HSE06 gives Zn_Hf near the a-HfO2/a-InGa3Zn2O8 interface (5.6 Å into the amorphous HfO2 from interface 2, at a site bonded to 7 O) (remark: one site in one model) a total spin magnetic moment (q = 0) of 0.00 μ_B, a shortest bond length of the Zn atom, to O, charge state 0 of 1.918 Å and an atomic charge of Zn in the intrinsic atomic orbital basis, charge state 0 of 1.52 e.